Computed values

When an O atom (neighbours Ga at 1.94 Å (which has 3 O), Ga at 1.94 Å (5 O), In at 2.12 Å (6 O); 3.54 Å from the defect) at an O vacancy (charge 0; the missing O was bonded to 3 Ga; nearest metals Ga at 1.9 Å, Ga at 2.2 Å, Ga at 2.4 Å, Ga at 2.6 Å and Ga at 3.9 Å) in a-InGaO (In:Ga = 1:5) (1 eV broadening applied, energy calibrant: measured ZnO peak) is calculated with r²SCAN with half a core hole (remark: such values missed their lab check; a learned potential made the glass), the E$_{onset}$ (O K-edge, σ = 0.25 Mb) is 531.47 eV, the centre of gravity of the oxygen K-edge X-ray absorption spectrum over 528–548 eV is 538.80 eV, the location of the 1st of 3 maxima in the O K-edge absorption cross-section is 533.5 eV, the O K-edge absorption peak energy (2nd of 3 peaks) is 536.9 eV and the position of the 3rd of 3 oxygen K-edge X-ray absorption peaks is 540.4 eV.
We ran LAK with a full core hole on r²SCAN geometries on an O atom (of a hydroxyl; neighbours In at 2.09 Å (which has 6 O), In at 2.19 Å (5 O); H at 0.976 Å; 0.98 Å from the defect) at interstitial H (charge +1; as a hydroxyl; nearest metals Zn at 2.5 Å, In at 2.6 Å, In at 2.6 Å, In at 3.3 Å and Zn at 3.4 Å) in amorphous In-Ga-Zn-O (In:Ga:Zn = 4:1:1) (1 eV broadening applied, energy calibrant: measured ZnO peak) (remark: such values missed their lab check; a learned potential made the glass) and found that its E$_{onset}$ (O K-edge, σ = 0.25 Mb) is 533.27 eV, its centre of gravity of the oxygen K-edge X-ray absorption spectrum over 528–548 eV is 539.21 eV, its location of the 1st of 2 maxima in the O K-edge absorption cross-section is 535.8 eV and its O K-edge absorption peak energy (2nd of 2 peaks) is 538.8 eV.
When an O atom (neighbours Zn at 1.94 Å (which has 4 O), Zn at 1.99 Å (4 O), Zn at 2.10 Å (5 O), In at 2.15 Å (6 O); 3.1 Å from the defect) at an O vacancy (charge +2; the missing O was bonded to 4 Zn; nearest metals Zn at 2.2 Å, Zn at 2.2 Å, Zn at 2.3 Å, Zn at 2.6 Å and In at 2.9 Å) in a-InZnO (In:Zn = 1:5) (1 eV broadening applied, energy calibrant: measured ZnO peak) is calculated with r²SCAN with half a core hole (remark: such values missed their lab check; a learned potential made the glass), the E$_{onset}$ (O K-edge, σ = 0.25 Mb) is 531.58 eV, the centre of gravity of the oxygen K-edge X-ray absorption spectrum over 528–548 eV is 538.71 eV, the location of the 1st of 2 maxima in the O K-edge absorption cross-section is 536.1 eV and the O K-edge absorption peak energy (2nd of 2 peaks) is 539.4 eV.
We ran r²SCAN with a full core hole on the O atom (of those within 4 Å) whose 1s level changes most at an O vacancy (charge 0) in a-InGaZnO$_4$ at a low density of 4.75 g/cm³ (remark: such values missed their lab check; a learned potential made the glass; some sites aren't minima in HSE06; some sites include a lasting rearrangement of the glass) and found that its onset energy E$_{onset}$ of the O K absorption edge at 0.25 Mb (average of 32 site values, 1 eV broadening, calibrated against the measured ZnO peak) is 531.38 eV, its lower end of the range of oxygen K-edge onsets across 32 sites (defined at 0.25 Mb, 1 eV spectral broadening, energy axis calibrated with the measured ZnO peak) is 530.36 eV, its highest O K-edge XAS onset energy among 32 sites (at a cross section of 0.25 Mb, broadened by 1 eV, aligned to the experimental ZnO peak) is 532.58 eV, its 1σ spread in the O K-edge onset energy across 32 sites is 0.49 eV, its average O K-edge XAS onset for the 5 atoms with 2 In and 1 Ga nearest neighbors (σ$_{abs}$ = 0.25 Mb, 1 eV broadening, calibrated against the measured peak of ZnO) is 531.56 eV and its average O K-edge XAS onset for the 5 atoms with 2 In and 1 Zn nearest neighbors (σ$_{abs}$ = 0.25 Mb, 1 eV broadening, calibrated against the measured peak of ZnO) is 530.97 eV.
When an O atom (neighbours Zn at 1.97 Å (which has 4 O), Zn at 1.99 Å (4 O), In at 2.11 Å (5 O), In at 2.23 Å (6 O)) in amorphous In-Zn oxide (In:Zn = 1:2) (defect-free, quenched sample 6, 1 eV broadening, energy scale calibrated to ZnO's measured peak) is calculated with r²SCAN with half a core hole (remark: such values missed their lab check; a learned potential made the glass), the E$_{onset}$ (O K-edge, σ = 0.25 Mb) is 531.68 eV, the centre of gravity of the oxygen K-edge X-ray absorption spectrum over 528–548 eV is 538.62 eV, the location of the 1st of 4 maxima in the O K-edge absorption cross-section is 535.1 eV, the O K-edge absorption peak energy (2nd of 4 peaks) is 537.5 eV, the position of the 3rd of 4 oxygen K-edge X-ray absorption peaks is 539.5 eV and the O K-edge NEXAFS peak position (4th of 4) is 544.4 eV.
When an O atom (neighbours Zn at 1.89 Å (which has 3 O), Zn at 1.95 Å (4 O), Zn at 1.97 Å (5 O), In at 2.14 Å (5 O); 2.17 Å from the defect) at an O vacancy (charge 0; the missing O was bonded to 1 In and 3 Zn; nearest metals In at 1.7 Å, Zn at 1.8 Å, Zn at 2.1 Å, Zn at 2.5 Å and In at 3.3 Å) in a-InZnO (In:Zn = 1:3) (1 eV broadening applied, energy calibrant: measured ZnO peak) is calculated with LAK with a full core hole on r²SCAN geometries (remark: such values missed their lab check; a learned potential made the glass; it may ionize in a larger cell), the E$_{onset}$ (O K-edge, σ = 0.25 Mb) is 531.65 eV, the centre of gravity of the oxygen K-edge X-ray absorption spectrum over 528–548 eV is 539.03 eV, the location of the 1st of 3 maxima in the O K-edge absorption cross-section is 535.3 eV, the O K-edge absorption peak energy (2nd of 3 peaks) is 537.0 eV and the position of the 3rd of 3 oxygen K-edge X-ray absorption peaks is 542.7 eV.
We ran r²SCAN with a full core hole on an O atom (neighbours Ga at 1.84 Å (which has 4 O), Ga at 1.88 Å (4 O), Ga at 1.96 Å (5 O)) in a-GaZnO (Ga:Zn = 1:2) (quenched structure 5, no defects, broadening of 1 eV, energy axis shifted so the ZnO peak matches experiment) (remark: such values missed their lab check; a learned potential made the glass) and found that its E$_{onset}$ (O K-edge, σ = 0.25 Mb) is 533.12 eV, its centre of gravity of the oxygen K-edge X-ray absorption spectrum over 528–548 eV is 538.90 eV, its location of the 1st of 2 maxima in the O K-edge absorption cross-section is 535.1 eV and its O K-edge absorption peak energy (2nd of 2 peaks) is 537.6 eV.
We ran r²SCAN with half a core hole on an O atom (neighbours Ga at 1.83 Å (which has 4 O), Ga at 1.85 Å (4 O), In at 2.24 Å (5 O); 2.34 Å from the defect) at an O vacancy (charge +2; the missing O was bonded to 2 Ga and 1 Zn; nearest metals Ga at 2.1 Å, Ga at 2.4 Å, Ga at 2.8 Å, Ga at 3.0 Å and Zn at 3.2 Å) in amorphous In-Ga-Zn oxide (In:Ga:Zn = 1:4:1) (1 eV broadening, energy scale calibrated to ZnO's measured peak) (remark: such values missed their lab check; a learned potential made the glass) and found that its E$_{onset}$ (O K-edge, σ = 0.25 Mb) is 532.48 eV, its centre of gravity of the oxygen K-edge X-ray absorption spectrum over 528–548 eV is 538.77 eV, its location of the 1st of 2 maxima in the O K-edge absorption cross-section is 534.1 eV and its O K-edge absorption peak energy (2nd of 2 peaks) is 537.9 eV.
When an O atom (neighbours Ga at 1.87 Å (which has 4 O), Zn at 1.97 Å (4 O), Zn at 2.05 Å (4 O), Zn at 2.07 Å (4 O)) in amorphous Ga-Zn oxide (Ga:Zn = 1:1) (defect-free, quenched sample 7, 1 eV broadening, energy scale calibrated to ZnO's measured peak) is calculated with r²SCAN with half a core hole (remark: such values missed their lab check; a learned potential made the glass), the E$_{onset}$ (O K-edge, σ = 0.25 Mb) is 532.80 eV, the centre of gravity of the oxygen K-edge X-ray absorption spectrum over 528–548 eV is 538.89 eV and the E$_{peak}$ of the O K-edge absorption (single peak) is 537.0 eV.
When an O atom (of a hydroxyl; neighbours In at 2.19 Å (which has 6 O), In at 2.23 Å (6 O), In at 2.40 Å (5 O); H at 0.980 Å; 0.98 Å from the defect) at interstitial H (charge +1; as a hydroxyl; nearest metals In at 2.6 Å, In at 2.6 Å, In at 2.9 Å, In at 3.2 Å and Ga at 3.4 Å) in a-InGaO (In:Ga = 2:1) (1 eV broadening applied, energy calibrant: measured ZnO peak) is calculated with r²SCAN with a full core hole (remark: such values missed their lab check; a learned potential made the glass), the E$_{onset}$ (O K-edge, σ = 0.25 Mb) is 533.66 eV, the centre of gravity of the oxygen K-edge X-ray absorption spectrum over 528–548 eV is 539.02 eV, the location of the 1st of 2 maxima in the O K-edge absorption cross-section is 536.2 eV and the O K-edge absorption peak energy (2nd of 2 peaks) is 538.3 eV.
We ran r²SCAN with a full core hole on the mean spectrum of 56 random O atoms in amorphous In-Ga-Zn oxide (In:Ga:Zn = 5:1:6) (defect-free, 1 eV broadening, energy scale calibrated to ZnO's measured peak) (remark: such values missed their lab check; a learned potential made the glass) and found that its E$_{onset}$ (O K-edge, σ = 0.25 Mb) is 531.65 eV, its centre of gravity of the oxygen K-edge X-ray absorption spectrum over 528–548 eV is 538.41 eV, its location of the 1st of 2 maxima in the O K-edge absorption cross-section is 534.0 eV and its O K-edge absorption peak energy (2nd of 2 peaks) is 537.5 eV.
We ran r²SCAN with half a core hole on an O atom (neighbours Zn at 1.90 Å (which has 4 O), Zn at 1.92 Å (4 O), Zn at 1.97 Å (4 O), Zn at 2.05 Å (4 O)) in amorphous In-Ga-Zn-O (In:Ga:Zn = 1:1:2) (quenched structure 5, no defects, broadening of 1 eV, energy axis shifted so the ZnO peak matches experiment) (remark: such values missed their lab check; a learned potential made the glass) and found that its E$_{onset}$ (O K-edge, σ = 0.25 Mb) is 532.24 eV, its centre of gravity of the oxygen K-edge X-ray absorption spectrum over 528–548 eV is 539.14 eV, its location of the 1st of 4 maxima in the O K-edge absorption cross-section is 534.5 eV, its O K-edge absorption peak energy (2nd of 4 peaks) is 536.5 eV, its position of the 3rd of 4 oxygen K-edge X-ray absorption peaks is 541.5 eV and its O K-edge NEXAFS peak position (4th of 4) is 545.2 eV.
We ran r²SCAN with a full core hole on the O atom (of those within 4 Å) whose 1s level changes most at an O vacancy (charge 0) in Ga$_2$O$_3$ with an amorphous structure (remark: such values missed their lab check; a learned potential made the glass; some sites include a lasting rearrangement of the glass) and found that its onset energy E$_{onset}$ of the O K absorption edge at 0.25 Mb (average of 33 site values, 1 eV broadening, calibrated against the measured ZnO peak) is 532.54 eV, its lower end of the range of oxygen K-edge onsets across 33 sites (defined at 0.25 Mb, 1 eV spectral broadening, energy axis calibrated with the measured ZnO peak) is 531.52 eV, its highest O K-edge XAS onset energy among 33 sites (at a cross section of 0.25 Mb, broadened by 1 eV, aligned to the experimental ZnO peak) is 533.29 eV, its 1σ spread in the O K-edge onset energy across 33 sites is 0.44 eV and its site-averaged O K-edge XANES onset energy (28 sites with 3 Ga nearest neighbors, 0.25 Mb cross-section criterion, 1 eV broadening, energy scale aligned with the measured ZnO peak) is 532.60 eV.
We ran LAK with a full core hole on r²SCAN geometries on an O atom (neighbours Ga at 1.84 Å (which has 4 O), Ga at 1.88 Å (5 O), In at 2.23 Å (6 O)) in amorphous In-Ga oxide (In:Ga = 1:2) (defect-free, quenched sample 4, rearranged to a lower form, 1 eV broadening, energy scale calibrated to ZnO's measured peak) (remark: such values missed their lab check; a learned potential made the glass) and found that its E$_{onset}$ (O K-edge, σ = 0.25 Mb) is 531.97 eV, its centre of gravity of the oxygen K-edge X-ray absorption spectrum over 528–548 eV is 538.45 eV, its location of the 1st of 3 maxima in the O K-edge absorption cross-section is 533.8 eV, its O K-edge absorption peak energy (2nd of 3 peaks) is 537.1 eV and its position of the 3rd of 3 oxygen K-edge X-ray absorption peaks is 538.4 eV.
We ran LAK with a full core hole on r²SCAN geometries on an O atom (neighbours Ga at 1.86 Å (which has 4 O), Zn at 2.06 Å (5 O), In at 2.34 Å (6 O), In at 2.48 Å (5 O)) in amorphous In-Ga-Zn-O (In:Ga:Zn = 3:1:1) (quenched structure 6, no defects, broadening of 1 eV, energy axis shifted so the ZnO peak matches experiment) (remark: such values missed their lab check; a learned potential made the glass) and found that its E$_{onset}$ (O K-edge, σ = 0.25 Mb) is 531.73 eV, its centre of gravity of the oxygen K-edge X-ray absorption spectrum over 528–548 eV is 538.35 eV, its location of the 1st of 4 maxima in the O K-edge absorption cross-section is 534.3 eV, its O K-edge absorption peak energy (2nd of 4 peaks) is 538.2 eV, its position of the 3rd of 4 oxygen K-edge X-ray absorption peaks is 540.8 eV and its O K-edge NEXAFS peak position (4th of 4) is 545.3 eV.
When an O atom (neighbours Ga at 1.89 Å (which has 5 O), Ga at 1.90 Å (4 O), Zn at 2.02 Å (4 O), Zn at 2.09 Å (4 O); 3.89 Å from the defect) at an O vacancy (charge +2; the missing O was bonded to 2 Ga and 2 Zn; nearest metals Ga at 2.1 Å, Ga at 2.3 Å, Zn at 2.4 Å, Zn at 2.7 Å and Ga at 3.6 Å) in a-GaZnO (Ga:Zn = 2:1) (1 eV broadening applied, energy calibrant: measured ZnO peak) is calculated with LAK with a full core hole on r²SCAN geometries (remark: such values missed their lab check; a learned potential made the glass), the E$_{onset}$ (O K-edge, σ = 0.25 Mb) is 532.86 eV, the centre of gravity of the oxygen K-edge X-ray absorption spectrum over 528–548 eV is 538.75 eV, the location of the 1st of 3 maxima in the O K-edge absorption cross-section is 534.8 eV, the O K-edge absorption peak energy (2nd of 3 peaks) is 536.6 eV and the position of the 3rd of 3 oxygen K-edge X-ray absorption peaks is 539.4 eV.